* B-doped anatase TiO$_{2}$ with 1 B on the Ti sublattice and 1 H at interstitial sites per 16 f.u., energetically preferred among sampled configurations, mechanically free, P1 structure, axes a ≤ b of the anatase parent cell: DFT-LDA (remark: the same calculation in r2SCAN+rVV10 missed its lab check) soft-mode wavenumber along a 260 cm⁻¹, b-axis soft-mode frequency 228 cm⁻¹, soft phonon frequency for polarization along c 343 cm⁻¹, ratio of the soft-mode dielectric strength to the ionic permittivity along a 0.28, fraction of the b-axis ionic permittivity due to the soft mode 0.19, relative contribution of the soft mode to the lattice dielectric constant along c 0.45
* perovskite BaTiO$_{3}$:Bi,Sc (4 Bi_Ba + 4 Sc_Ti per 8 f.u.), one SQS realization, cell and ions fully relaxed at 0 GPa, Cc, axes a$_{pc}$ ≤ b$_{pc}$ ≤ c$_{pc}$: DFT-LDA (remark: the same calculation in r2SCAN+rVV10 missed its lab check; the cell is polar, so this may be a frozen ferroelectric's response) soft-mode wavenumber along a 51 cm⁻¹, b-axis soft-mode frequency 51 cm⁻¹, soft phonon frequency for polarization along c 181 cm⁻¹, ratio of the soft-mode dielectric strength to the ionic permittivity along a 0.12, fraction of the b-axis ionic permittivity due to the soft mode 0.12, relative contribution of the soft mode to the lattice dielectric constant along c 0.07
* rutile TiO$_{2}$:B (3 B_Ti + 1 B_i per 12 f.u.), minimum-energy configuration among those examined, no residual stress, sp. gr. P1, rutile parent-cell axes (a ≤ b): r2SCAN+rVV10 (remark: this method missed its lab check; the rutile cell is partly reconstructed; the rutile cell can't hold a distortion that may lower it; the cell is polar, so this may be a frozen ferroelectric's response; undoped rutile TiO2 comes out much too soft) soft-mode wavenumber along a 126 cm⁻¹, b-axis soft-mode frequency 144 cm⁻¹, soft phonon frequency for polarization along c 262 cm⁻¹, ratio of the soft-mode dielectric strength to the ionic permittivity along a 0.27, fraction of the b-axis ionic permittivity due to the soft mode 0.20, relative contribution of the soft mode to the lattice dielectric constant along c 0.09
* BaO in the rock-salt structure with Ca occupying 4 of the 16 Ba sites in the cell, one SQS realization, zero-stress geometry, s.g. P1, a ≤ b ≤ c in pseudocubic notation: DFT-LDA (remark: the same calculation in r2SCAN+rVV10 missed its lab check; the cell is polar, so this may be a frozen ferroelectric's response) soft-mode wavenumber along a 48 cm⁻¹, b-axis soft-mode frequency 129 cm⁻¹, soft phonon frequency for polarization along c 148 cm⁻¹, ratio of the soft-mode dielectric strength to the ionic permittivity along a 0.23, fraction of the b-axis ionic permittivity due to the soft mode 0.35, relative contribution of the soft mode to the lattice dielectric constant along c 0.13
* perovskite polymorph of PbTiO$_{3}$, (111) film, -2% epitaxial strain, P1 phase, pseudocubic setting a ≤ b ≤ c: DFT (PBEsol) (remark: the same calculation in r2SCAN+rVV10 missed its lab check; functionals give different space groups; the cell is polar, so this may be a frozen ferroelectric's response; r2SCAN+rVV10 missed a lab check of how strain shifts anatase's soft mode) soft-mode wavenumber along a 62 cm⁻¹, b-axis soft-mode frequency 62 cm⁻¹, soft phonon frequency for polarization along c 62 cm⁻¹, ratio of the soft-mode dielectric strength to the ionic permittivity along a 0.32, fraction of the b-axis ionic permittivity due to the soft mode 0.62, relative contribution of the soft mode to the lattice dielectric constant along c 0.35
* rutile TiO$_{2}$ with 1 Bi_Ti and 1 H_i per 16-f.u. cell, minimum-energy configuration among those examined, no residual stress, sp. gr. P1, rutile parent-cell axes (a ≤ b): r2SCAN+rVV10 (remark: this method missed its lab check; the rutile cell can't hold a distortion that may lower it; functionals disagree on how polar it is; the cell is polar, so this may be a frozen ferroelectric's response; undoped rutile TiO2 comes out much too soft) soft-mode wavenumber along a 30 cm⁻¹, b-axis soft-mode frequency 30 cm⁻¹, soft phonon frequency for polarization along c 45 cm⁻¹, ratio of the soft-mode dielectric strength to the ionic permittivity along a 0.45, fraction of the b-axis ionic permittivity due to the soft mode 0.57, relative contribution of the soft mode to the lattice dielectric constant along c 0.13
* rock-salt MgO with 2 Al for Mg and 1 Mg vacancy in 16 formula units, lowest arrangement found, stress-free, space group I4/mmm, pseudocubic axes a ≤ b ≤ c: r2SCAN+rVV10 (remark: this method missed its lab check) soft-mode wavenumber along a 139 cm⁻¹, b-axis soft-mode frequency 304 cm⁻¹, soft phonon frequency for polarization along c 304 cm⁻¹, ratio of the soft-mode dielectric strength to the ionic permittivity along a 0.77, fraction of the b-axis ionic permittivity due to the soft mode 0.11, relative contribution of the soft mode to the lattice dielectric constant along c 0.11
* 8-formula-unit perovskite BaZrO$_{3}$ cell containing 2 Nb in place of Zr and 1 vacant Ba site, most favorable arrangement found, cell and ions relaxed, space group R$\bar{3}$m, referred to pseudo-cubic axes a ≤ b ≤ c: DFT (PBEsol) (remark: the same calculation in r2SCAN+rVV10 missed its lab check) soft-mode wavenumber along a 68 cm⁻¹, b-axis soft-mode frequency 68 cm⁻¹, soft phonon frequency for polarization along c 68 cm⁻¹, ratio of the soft-mode dielectric strength to the ionic permittivity along a 0.22, fraction of the b-axis ionic permittivity due to the soft mode 0.22, relative contribution of the soft mode to the lattice dielectric constant along c 0.22
* TiO$_{2}$ (anatase, 12 f.u.) with Ti partially replaced by 2 Zn and 4 Sb, lowest arrangement found, stress-free, space group Cc, the ideal anatase cell's axes a ≤ b: DFT (PBEsol) (remark: the same calculation in r2SCAN+rVV10 missed its lab check) soft-mode wavenumber along a 106 cm⁻¹, b-axis soft-mode frequency 92 cm⁻¹, soft phonon frequency for polarization along c 366 cm⁻¹, ratio of the soft-mode dielectric strength to the ionic permittivity along a 0.10, fraction of the b-axis ionic permittivity due to the soft mode 0.15, relative contribution of the soft mode to the lattice dielectric constant along c 0.19
* perovskite polymorph of KTaO$_{3}$, (110) film at 0% biaxial strain, space group Pm-3m, pseudocubic axes a ≤ b: r2SCAN+rVV10 (remark: this method missed its lab check; r2SCAN+rVV10 missed a lab check of how strain shifts anatase's soft mode; the soft mode is very sensitive to the pseudopotentials) soft-mode wavenumber along a 87 cm⁻¹, b-axis soft-mode frequency 87 cm⁻¹, soft phonon frequency for polarization along c 89 cm⁻¹, ratio of the soft-mode dielectric strength to the ionic permittivity along a 0.95, fraction of the b-axis ionic permittivity due to the soft mode 0.95, relative contribution of the soft mode to the lattice dielectric constant along c 0.95
* rock-salt CaO with 8 Be for Ca in 16 formula units, one quasi-random cell, stress-free, space group P1, pseudocubic axes a ≤ b ≤ c: DFT (PBEsol) (remark: the same calculation in r2SCAN+rVV10 missed its lab check; the rock-salt cell is probably only metastable; the rock-salt cell is partly reconstructed) soft-mode wavenumber along a 112 cm⁻¹, b-axis soft-mode frequency 112 cm⁻¹, soft phonon frequency for polarization along c 119 cm⁻¹, ratio of the soft-mode dielectric strength to the ionic permittivity along a 0.11, fraction of the b-axis ionic permittivity due to the soft mode 0.16, relative contribution of the soft mode to the lattice dielectric constant along c 0.09
* (V + Li)-doped rutile TiO$_{2}$ (16-f.u. cell, Ti sites substituted with 3 V and 1 Li), minimum-energy configuration among those examined, no residual stress, sp. gr. P1, rutile parent-cell axes (a ≤ b): DFT (PBEsol) (remark: the same calculation in r2SCAN+rVV10 missed its lab check; functionals disagree on whether it's polar; the cell is polar, so this may be a frozen ferroelectric's response; undoped rutile TiO2 comes out much too soft) soft-mode wavenumber along a 61 cm⁻¹, b-axis soft-mode frequency 61 cm⁻¹, soft phonon frequency for polarization along c 90 cm⁻¹, ratio of the soft-mode dielectric strength to the ionic permittivity along a 0.16, fraction of the b-axis ionic permittivity due to the soft mode 0.19, relative contribution of the soft mode to the lattice dielectric constant along c 0.28